We ran PBEsol on a neutral aluminum vacancy (VAl) in cubic ZrPtCuAl in F-43m (32-atom cell) and found that its density of states within about 0.4 eV of the Fermi energy is 0.478 states/eV per atom.

We ran r2SCAN+SOC on a strontium atom occupying a barium lattice site (SrBa) in cubic Ba2Ir3O9 in I23 (1 in 4) and found that its density of states within about 0.4 eV of the Fermi energy is 0.488 states/eV per atom.

When Pb substituting for Nb (5-fold site) in BaNb4O6 in P4/mmm (25% Pb) is calculated with PBEsol, the density of states within about 0.4 eV of the Fermi energy is 0.162 states/eV per atom.

When a neutral silicon vacancy (VSi) (site 8 of 8) in monoclinic Si2CGe in Pm (32-atom cell) is calculated with r2SCAN, the density of states within about 0.4 eV of the Fermi energy is 0.138 states/eV per atom.

We ran SCAN+rVV10 on a platinum atom occupying a molybdenum lattice site (PtMo) in γ-MoC in P-6m2 (1 in 18) and found that its density of states within about 0.4 eV of the Fermi energy is 0.247 states/eV per atom.

When a cadmium atom occupying a zinc lattice site (CdZn) (site 5 of 7) in triclinic MgHfZn11 in P-1 (1 in 22) is calculated with HISS, the density of states within about 0.4 eV of the Fermi energy is 0.188 states/eV per atom.

When a calcium atom occupying a strontium lattice site (CaSr) (20-fold site) in monoclinic SrCu3 in C2/m (1 in 9) is calculated with PBEsol, the density of states within about 0.4 eV of the Fermi energy is 0.445 states/eV per atom.

When Fe2Ru3CoAl6 in Amm2 is calculated with WC, the density of states within about 0.4 eV of the Fermi energy is 0.771 states/eV per atom, the near-E_F spin polarization is -53.88 % and the maximum site-projected spin moment is 1.842 μ_B.